Computed values

monoclinic Pm₂O₃ by r2SCAN => static dielectric constant ε0 26.6